[ωB97X-D3(BJ)] gaseous As(vinyl)2⁺, singlet, cation of: divinylarsenic: centre-to-ligand As–C distance = 1.863 Å, carbon–arsenic–carbon angle = 102 degrees
[r²SCAN+rVV10] bare W(110), reaction MoO2Cl2 → MoO2Cl2* (between the inhibitors) at a full inhibitor layer of pyridine (bound by pyridine → C5H4N* + ½ H2; 4.7 per nm²), 1.48 nm² cell (remark: not checked against measurements; the inhibitors move aside, over an unknown barrier): reaction energy from the separated reactants to the adsorbed products = -1.96 eV
[r²SCAN ΔSCF] 4H-silicon carbide, N substitutional on C adjacent to an As substitutional on Si, 4H polytype, charge 0, on the Si site with 4 C at 1.88 to 1.89 Å and the C site with 4 Si at 1.88 to 1.90 Å, atom: Si with 1 N at 1.77 Å and 3 C at 1.86 to 1.90 Å, 1.8 Å from the defect (remark: such values missed their lab check; the frozen core may make Si's shifts 10 to 20% too large): Si 2p BE shift referenced to the same crystallographic site in the pristine host = 0.32 eV, Si 2p core-level shift with respect to the site-averaged pristine bulk value = 0.30 eV, initial-state term of ΔE_B(Si 2p) (defective minus perfect crystal, same site) = 0.25 eV, final-state term of the Si 2p CLS (referenced to the equivalent site in the defect-free bulk) = 0.07 eV
[DFT (r2SCAN)] CoSi2 in Fm-3m, fluorite-type structure, under a constant hydrostatic pressure of 8 GPa, in tension along [111], other stresses relaxed, stress and strain counted from the hydrostatic state: strain enthalpy at 1% tensile strain = 1.0 meV/atom, strain enthalpy at 2.5% tensile strain = 6.1 meV/atom, strain enthalpy at 5% tensile strain = 23.1 meV/atom, strain enthalpy at 7.5% tensile strain = 47.5 meV/atom, strain enthalpy at 8.8% tensile strain = 61.1 meV/atom, strain enthalpy at 9.4% tensile strain = 68.2 meV/atom
[CCSD(T)//ωB97X-D3(BJ)] gas-phase dissociative electron attachment e⁻ + SnH3Me → SnH3⁻ + CH3 (remark: not checked against measurements): minimum energy thermochemically required for the reaction at 0 K = 1.04 eV
[DFT (PBEsol)] monoclinic (P21/c) ZrO2 with Y on 3.12% of the cation sites and Ta on 3.12% of the cation sites, stress-free, one quasi-random Zr30YTaO64 cell (remark: not checked against measurements): E − E_Pca2_1 = -50.0 meV per formula unit
[PBEsol ΔSCF on r²SCAN+rVV10 geometries] RuAl(110) (clean surface), surface Al atom (bonded to 6 Ru and 2 Al, and to Cl and Mo of the adsorbate; level with the adsorbate-free surface's top heavy atom) beside reacted MoCl5 (split into Cl4Mo (on Al and Ru) and Cl (on Al and Ru)), coverage = 1.00/nm2 (remark: its lab check passed, but had no case like this; its calibration, in a metal, may not carry over; other products may be lower): Al 2p3/2 binding energy (referenced to the Fermi level, calibrated to one measured line) = 72.29 eV
[DFT (r2SCAN)] low-density a-InGaZnO4 model with ρ = 5.24 g·cm⁻³, Zn atom (bonded to 4 O; 3.73 Å from the defect) at an O vacancy (charge +2; the missing O was bonded to 1 In, 2 Ga and 1 Zn; nearest metals Ga at 1.9 Å, Ga at 2.0 Å, Zn at 2.1 Å, In at 2.5 Å and Zn at 3.7 Å) (remark: such values missed their lab check; a learned potential made the glass; includes a lasting rearrangement of the glass): ⁶⁷Zn quadrupolar coupling constant C_Q = 24.0 MHz, EFG tensor asymmetry = 0.17
[binary-encounter-Bethe (BEB) theory on Hartree-Fock orbitals with an ωB97M-V threshold] gaseous IrS2, name: iridium disulfide (remark: not checked against measurements; Hartree-Fock's electronic state may differ from DFT's; spin-contaminated): total electron impact ionisation cross-section at 10 eV = 0.0903 Å², total electron impact ionisation cross-section at 12 eV = 0.784 Å², total electron impact ionisation cross-section at 15 eV = 2.46 Å², total electron impact ionisation cross-section at 20 eV = 5.38 Å², total electron impact ionisation cross-section at 30 eV = 8.96 Å², total electron impact ionisation cross-section at 50 eV = 11.6 Å²
[hybrid DFT (HSE06)] a regular O atom near the interface of amorphous Al2O3 on amorphous In3GaZn2O8, 1.4 Å into the amorphous In3GaZn2O8 from interface 2, total charge +1, reaction: O-H → H on another O, sought towards the channel's middle (remark: one path at one site in one model; an end point may not be fully relaxed; may include a change elsewhere in the stack; not checked against measurements): forward reaction barrier = 0.11 eV, reverse reaction barrier = 0.76 eV, energy difference between final and initial states, E_f − E_i = -0.65 eV
[CCSD(T)//PBE0-D3(BJ)] gas-phase reaction BH2F → BHF + H (remark: not checked against measurements): enthalpy change for the reaction at 298 K = 438.0 kJ mol⁻¹
[HSE06-D3(BJ)//r²SCAN+rVV10] fluorinated bixbyite In2O3(111) with 3.4 F/nm², ligand transfer F* + Hhfac → hfac* + HF, which hands hfac to a top In atom (originally bonded to 3 O and 3 F), in-plane supercell area: 1.78 nm2 (remark: not checked against measurements; the ligand ends on another atom): E_rxn, isolated reactants to isolated products = -0.43 eV
[HSE06 on r²SCAN geometries] InP in F-43m, ordered alloy with Ga on 1 of 8 In sites, neutral In7GaP8 cell of symmetry F-43m, in shear on (111) along [11-2], other stresses relaxed (remark: not checked against measurements; a rough estimate, from a coarse k-mesh; earlier instabilities weren't tested): theoretical shear strength estimated at the r2SCAN peak-stress strain = 5.76 GPa
[r²SCAN+rVV10] wurtzite GaN alloyed with Sc at 41.7% of the cation sites, fully relaxed Ga28Sc20N48 supercell, one special quasi-random structure: a-axis length = 3.333 Å, lattice constant c = 5.182 Å
[RPBE//rev-vdW-DF2] reaction Ir(MeCp)(cod)* + H* → Ir(cod)* + MeCpH* on Ir(211), MeCpH: 1-methylcyclopentadiene, cod: 1,5-cyclooctadiene (remark: this method puts whole depositions too far uphill): reaction energy for separately adsorbed reactants and products = -1.88 eV
[PBE0-D3(BJ)//ωB97X-D3(BJ)] gas-phase dissociation InMe2(nBu) → InMe(nBu) + CH3 (remark: not checked against measurements): bond dissociation energy (BDE) at 0 K = 2.61 eV
[DD-PBE0 on r²SCAN+rVV10 geometries] perovskite-structured CaZrO3, (001) layer biaxially strained by -3%, P21/m space group (remark: not checked against measurements): calculated energy band gap = 6.07 eV
[r²SCAN+rVV10//rev-vdW-DF2] adsorbed MoO2 on β-phase Mo2N(001) with a mixed Mo–N termination (remark: the same calculation in rev-vdW-DF2 missed its lab check on binding energies): harmonic Gibbs free energy of adsorption at 10 Pa and 200 °C = -5.08 eV, harmonic Gibbs free energy of adsorption at 10 Pa and 300 °C = -4.79 eV, harmonic Gibbs free energy of adsorption at 10 Pa and 400 °C = -4.50 eV
[harmonic transition-state theory on rev-vdW-DF2] the reaction CuCl* + Al* → AlCl* + Cu* on Al-terminated θ-CuAl2(001) precovered with 15.7 Al per nm², 1.46 nm² cell (remark: this method missed its lab check on clean surfaces' barriers; the surface itself rearranges; an adsorbed state may be short-lived; the barrier may be too low, as DFT didn't follow the whole path; only an estimate, as no saddle converged): log₁₀(k_−1/s⁻¹), reverse step, per site with θ = 1 for each reacting adsorbate, T = 300 °C = 5.4
[r²SCAN+rVV10] amorphous HfO2 with no terminating surface groups, MoO2Cl2 adsorbed on a full inhibitor layer of (dimethylamino)trimethylsilane (bound by SiMe3(NMe2) → SiC3H9* + C2H6N*; 0.8 per nm²), 1.19 nm² periodic slab model (remark: one patch of a glass that a learned potential made): minimum interatomic distance between Cl of the adsorbed molecule and Hf of the substrate surface = 2.72 Å, minimum interatomic distance between O of the adsorbed molecule and Hf of the substrate surface = 2.28 Å, minimum interatomic distance between Mo of the adsorbed molecule and O of the substrate surface = 1.94 Å, height of the precursor Mo atom above the topmost heavy atom of the undisturbed layer = -1.7 Å, Q_Bader(adsorbate) = -0.27 e
[HSE06 ΔSCF on r²SCAN+rVV10 geometries] SiO2 (amorphous, 4.1 surface OH per nm²), Cl atom (in ClH2OSi; bonded to Si; accepting an H bond from O) of the adsorbed product of the step O-SiHCl2* + H2O → O-SiHCl(OH)* + HCl (earlier: SiHCl3 binds at O-H and loses Cl as HCl), coverage = 0.69/nm2 (remark: not checked against measurements; one small patch, and a learned potential made the glass; the surface is metastable, as it has a lower form; the product may have lower forms): Cl 2p3/2 core-electron binding energy shift (ΔCEBE) relative to Cl bound to Si in an isolated SiHCl3 molecule = -0.62 eV
[harmonic transition-state theory on optB88-vdW//rev-vdW-DF2] amidinate ligand loss Al(Me-amd)I2* → AlI2* + Me-amd* on mixed Al/Ni-terminated NiAl(110), Me-amd: N,N'-dimethylacetamidinate (remark: the same calculation in rev-vdW-DF2 missed its lab check on barriers): log10 of the forward rate coefficient in s⁻¹ at 200 °C = 8.6, log10 of the forward rate coefficient in s⁻¹ at 300 °C = 9.3, log10 of the forward rate coefficient in s⁻¹ at 400 °C = 9.8, log₁₀(k_−1/s⁻¹), reverse step, per site with θ = 1 for each reacting adsorbate, T = 300 °C = 11.0, log10 of the fraction of gas-phase collisions with the surface that lead to reaction at 300 °C = 0.0
[r²SCAN+rVV10] hexafluoroacetylacetone (enol) adsorbed on β-Si3N4(0001) with 6.0 NH2 and 6.0 NH per nm², non-dissociative adsorption, θ = 0.67 nm⁻² (remark: at best metastable, as a reacted form is lower in r2SCAN+rVV10): net QTAIM charge of the adsorbate = -0.48 e, shift in the local vacuum level above the surface upon adsorption = 1.56 eV
[DFT (r2SCAN)] wurtzite Al0.75Sc0.25N with Be on 18.8% of the cation sites and compensating vacancies on 6.25% of the N sites, stress-free, one quasi-random Al27Sc12Be9N45 cell: c-axis longitudinal speed of sound under open-circuit conditions = 8.59 km/s
[DFT (r2SCAN)] As substituting for Si at the Σ19 (331)[1-10] symmetric tilt grain boundary in diamond-cubic Si, substituting on the most compressed Si site, charge 0, one solute atom per 0.97 nm² (remark: not checked against measurements; a carrier is delocalized, so it depends on the cell's size): E_seg relative to a substitutional site in bulk Si (negative if bound) = -0.22 eV
[PBEsol ΔSCF on HSE06 geometries] amorphous ZrO2 on amorphous Al2O3, Zr atom (bonded to 7 O at 2.01 to 2.72 Å; 3.9 Å from the defect's centre; 1.6 Å into the amorphous ZrO2 from the interface) at interstitial H (charge +1; 1.6 Å into the amorphous Al2O3 from the interface) in a stack (remark: atoms' shifts narrowly missed their lab check; one small model of the interface): core-level shift (CLS) of Zr 3d from its mean binding energy inside the pristine (defect-free) amorphous ZrO2 = 0.40 eV, Zr 3d initial-state shift with respect to the average binding energy in the interior of the amorphous ZrO2 without the defect = 0.37 eV, core-hole screening part of the zirconium 3d XPS peak shift from the mean position inside the defect-free amorphous ZrO2 layer = 0.03 eV
[DFT (r2SCAN)] W at the symmetric [1-210] tilt grain boundary with (10-11) boundary plane in hcp Ru, most compressed Ru substitutional site, solute coverage 1/0.66 nm⁻² (remark: this method missed its lab check): E_seg relative to a substitutional site in bulk Ru (negative if bound) = 0.10 eV
[B3LYP-D4/C-PCM] second transition state in the aqueous cleavage of the Si-O bond of Si(OSiH3)2(CH3)-OSiH3 (a cluster model of a low-k organosilicate) by acid hydrolysis with H3O⁺, 3 further explicit waters, etchant at 1 mol/L, associative path; at this point: Si-O breaks: Si-O bond distance (bond to the leaving group) = 2.190 Å, magnitude of the imaginary vibrational frequency = 69 cm^-1
[ωB97M-V//ωB97X-D3(BJ)] gas-phase dissociative electron attachment e⁻ + ZnCl(acac) → Zn(acac) + Cl⁻, acac: acetylacetonato (remark: not checked against measurements): minimum energy thermochemically required for the reaction at 0 K = 1.04 eV
[HSE06 on r²SCAN geometries] amorphous gallium zinc oxide with an atomic Ga:Zn ratio of 1:5, Zn atom (bonded to 4 O at 1.95 to 2.01 Å), quenched sample no. 2, free of defects (remark: such values missed their lab check; a learned potential made the glass): ⁶⁷Zn quadrupolar coupling constant C_Q = 22.3 MHz
[HSE06 on r²SCAN geometries] amorphous multicomponent oxide with In, Ga and Zn cations in a mole ratio of 1:3:2, O atom (bonded to 1 Ga and 2 Zn; 3.01 Å from the defect) at an O vacancy holding one H (charge -1; as H on metal; the missing O was bonded to 2 In and 1 Ga; nearest metals Ga at 1.8 Å, In at 1.8 Å, In at 2.0 Å, Ga at 3.2 Å and Ga at 3.2 Å) (remark: such values missed their lab check; a learned potential made the glass; it may ionize in a larger cell; metals trap two of the electrons, and in HSE06 such forms are almost never as stable as charge +1): ¹⁷O quadrupolar coupling constant C_Q = 4.70 MHz
[B2GP-PLYP-D3(BJ)//ωB97X-D3(BJ)] CH3OCF2⁺ formation from gas-phase CF3OCH3 (e⁻ + CF3OCH3 → CH3OCF2⁺ + F + 2e⁻), parent molecule: methyl trifluoromethyl ether (remark: this method's mean absolute error is over its lab check's limit): minimum energy thermochemically required for the reaction at 0 K = 12.54 eV